Calculated properties

Formula; Space group; Case; Theory; Remark; Result
dried amorphous SiO2 with 1.4 × 10¹⁴ free OH/cm² and strained, exposed surface Si; -; "reaction HfCl4 → HfCl3* + Cl* at a full inhibitor layer of butanethiol (bound by BuSH → C4H9S* + H*; 0.7 per nm²), 1.45 nm² slab cell, gas phase at 10 Pa"; transition-state theory on r2SCAN+rVV10; "not checked against measurements; from a constrained structure, not a true saddle; one patch of a glass that a learned potential made; the slab has a lower form; with estimated vibrations"; "log10(ν / s⁻¹) of the reaction out of the adsorbed state at 250 °C 13.4; log10[k(250 °C)/s⁻¹] for the adsorbed precursor state reacting 12.0"
beta-Si3N4; -; pair made of a Ge-on-Si substitution and a N monovacancy (Ge_Si–V_N), N sublattice position coordinated by 3 Si atoms, mean separation 1.73 Å, total spin magnetization 0 μB (charge state +3), 1 μB (charge state +2); DFT (r2SCAN); "one charge is never the lowest (negative U); one charge would lose its carrier to a band"; "generalised configuration coordinate offset ΔQ between the +3 and +2 charge states 6.44 amu^½ Å; largest single-atom relaxation between charge states +3 and +2 0.72 angstrom"
wurtzite GaN; P63mc; Al interstitial (Al_i), +3 charge state, 1 × 10²⁰ defects per cm³, excluding phonon scattering by free carriers; HSE06 (partly with r2SCAN force constants) + T-matrix and Boltzmann transport; "the same calculation in r2SCAN missed its lab check on dopants that give free carriers; the defect's scattering is probably a little low"; "average phonon-defect scattering rate at 1 THz due to force-constant changes only 0.28 ns⁻¹; average phonon-defect scattering rate at 1.5 THz due to force-constant changes only 1.7 ns⁻¹; average phonon-defect scattering rate at 2 THz due to force-constant changes only 7.1 ns⁻¹; average phonon-defect scattering rate at 3 THz due to force-constant changes only 89 ns⁻¹; average phonon-defect scattering rate at 4 THz due to force-constant changes only 170 ns⁻¹; average phonon-defect scattering rate at 6 THz due to force-constant changes only 150 ns⁻¹"
Hf3Cu4Si2; P-62m; r²SCAN geometry; HSE06 + Boltzmann transport with a constant mean free path; not checked against measurements; "Δρ_⊥/ρ_0 (orbital, averaged over three axes, Bλ = 100 T·nm) 2.4 %; Δρ_⊥/ρ_0 (orbital, averaged over three axes, Bλ = 1000 T·nm) 63 %; longitudinal orbital magnetoresistance Δρ/ρ at Bℓ = 100 T nm, averaged over three axes 0.92 %; longitudinal orbital magnetoresistance Δρ/ρ at Bℓ = 1000 T nm, averaged over three axes 15 %"
interstitial H near the interface of Si3N4 on Si(001); -; 0.2 Å into the Si from interface 2, bonded to 1 N at charge +1, bonded to 1 Si at charge -1; hybrid DFT (HSE06); "one site in one model; includes a wider rearrangement of the stack; its depth differs with its charge; this method missed its lab check"; defect effective U parameter centered on charge state 0 -3.35 eV
oxygen vacancy in amorphous mixed In–Zn oxide, metal ratio In:Zn = 2:1; -; model 1 (168 atoms/cell), Fermi level at E_C, reservoir ½O2; DFT (r2SCAN); "a learned potential made the glass; not checked against measurements"; E_f + E_m (lowest formation energy, long-range migration barrier), q = +2 2.09 eV
Ru; Fm-3m; Os on Ru's site at the intrinsic stacking fault on (111); r2SCAN (VASP); "this method missed its lab check; no larger than its uncertainty"; change in fault energy per 1% of sites, estimated for a dilute random solid solution -0.3 mJ/m²
TiCl2 adsorbed on Al-terminated Al3Ti(110); -; -; rev-vdW-DF2; -; "Bader net charge Q_ads -0.47 e; adsorbate-induced work function change, one adsorbate per 1.4 nm² 0.12 eV; highest harmonic wavenumber of the adsorbate 369 1/cm"